Computed values

harmonic transition-state theory on r2SCAN+rVV10//rev-vdW-DF2 predicts that the reaction Ru(cymene)(chd)* → Ru(cymene)* + chd* on Ru(10-15) (chd: 1,3-cyclohexadiene, cymene: p-cymene) (remark: the same calculation in rev-vdW-DF2 missed its lab check on barriers; an adsorbate's ring lies on the surface, and has nearly left its metal) has a log10 of the forward rate constant in s⁻¹ at 200 °C of 7.6, a log10 of the forward rate constant in s⁻¹ at 300 °C of 8.6, a log10 of the forward rate constant in s⁻¹ at 400 °C of 9.4 and a log₁₀(k_−1/s⁻¹), reverse step, per site with θ = 1 for each reacting adsorbate, T = 300 °C of 1.0.
harmonic transition-state theory on r2SCAN+rVV10//rev-vdW-DF2 predicts that the reaction Mo(CH2CHCH2)Cp(CO)2* → Mo(CH2CCH2)Cp(CO)2* + H* on Mo(321) precovered with 10.8 O per nm² (periodic surface cell of 1.67 square nanometres) (remark: the same calculation in rev-vdW-DF2 missed its lab check on clean surfaces' barriers; an adsorbed state may be short-lived; it may split as it lands; may be too fast, as any rise to the separated fragments isn't counted) has a log10 of the forward rate constant in s⁻¹ at 200 °C of 0.2, a log10 of the forward rate constant in s⁻¹ at 300 °C of 2.3 and a log10 of the forward rate constant in s⁻¹ at 400 °C of 3.9.
harmonic transition-state theory on rev-vdW-DF2 gives the reaction Al(acac)Cl* → AlCl* + acac* on Al-terminated NiAl(100) (acac: acetylacetonate) (remark: this method missed its lab check on barriers; the saddle has no imaginary mode on a rigid slab) a log10 of the forward rate constant in s⁻¹ at 200 °C of 3.4, a log10 of the forward rate constant in s⁻¹ at 300 °C of 5.2, a log10 of the forward rate constant in s⁻¹ at 400 °C of 6.5 and a log₁₀(k_−1/s⁻¹), reverse step, per site with θ = 1 for each reacting adsorbate, T = 300 °C of 5.6.
harmonic transition-state theory on optB88-vdW//rev-vdW-DF2 gives the reaction CH3CH2I* → CH2CH2I* + H* on Rh(111) precovered with 5.0 I per nm² (1.01 nm² cell) (remark: the same calculation in rev-vdW-DF2 missed its lab check on clean surfaces' barriers) a log10 of the forward rate constant in s⁻¹ at 200 °C of 0.7, a log10 of the forward rate constant in s⁻¹ at 300 °C of 2.7, a log10 of the forward rate constant in s⁻¹ at 400 °C of 4.1 and a log10 of the probability of reaction per impinging gas molecule at 300 °C, provided the layer does not block it of -8.9.
harmonic transition-state theory on rev-vdW-DF2 gives the reaction SiF3CH3* → CH3* + SiF3* on Co/Si-terminated CoSi2(110) (remark: this method missed its lab check on barriers; DFT didn't follow the whole path) a log10 of the forward rate constant in s⁻¹ at 200 °C of 1.1, a log10 of the forward rate constant in s⁻¹ at 300 °C of 2.9, a log10 of the forward rate constant in s⁻¹ at 400 °C of 4.1, a log₁₀(k_−1/s⁻¹), reverse step, per site with θ = 1 for each reacting adsorbate, T = 300 °C of 1.1 and a log10 of the reactive sticking coefficient at 300 °C of -10.3.
harmonic transition-state theory on optB88-vdW//rev-vdW-DF2 predicts that the surface reaction *HCl → *Cl + *H on the Ir(111) surface already carrying 7.8 chlorine atoms per nm² (periodic surface cell of 1.03 square nanometres) (remark: the same calculation in rev-vdW-DF2 missed its lab check on clean surfaces' barriers; the search may have missed a lower arrangement of the layer) has a log10 of the forward rate constant in s⁻¹ at 200 °C of 5.4, a log10 of the forward rate constant in s⁻¹ at 300 °C of 6.5, a log10 of the forward rate constant in s⁻¹ at 400 °C of 7.3, a log₁₀(k_−1/s⁻¹), reverse step, per site with θ = 1 for each reacting adsorbate, T = 300 °C of 7.8 and a log10 of the probability of reaction per impinging gas molecule at 300 °C, provided the layer does not block it of -5.8.
harmonic transition-state theory on rev-vdW-DF2 predicts that the reaction Si3H8* → SiH3SiHSiH3* + H* on Si-terminated C54-TiSi2(111) precovered with 5.9 I per nm² (1.36 nm² cell) (remark: this method missed its lab check on clean surfaces' barriers; it may split as it lands; the layer has a lower arrangement that the search missed) has a log10 of the forward rate constant in s⁻¹ at 200 °C of -0.3, a log10 of the forward rate constant in s⁻¹ at 300 °C of 1.7 and a log10 of the forward rate constant in s⁻¹ at 400 °C of 3.1.
harmonic transition-state theory on optB88-vdW//rev-vdW-DF2 predicts that the reaction Mo(C6H6)2* → Mo(cyclo[CCHCHCHCHCH])(C6H6)* + H* on Si-terminated tetragonal MoSi2(112) precovered with 4.8 H per nm² (periodic surface cell of 1.65 square nanometres) (remark: the same calculation in rev-vdW-DF2 missed its lab check on clean surfaces' barriers; the surface itself rearranges; may be too fast, as any rise to the separated fragments isn't counted) has a log10 of the forward rate constant in s⁻¹ at 200 °C of -0.1, a log10 of the forward rate constant in s⁻¹ at 300 °C of 2.1 and a log10 of the forward rate constant in s⁻¹ at 400 °C of 3.6.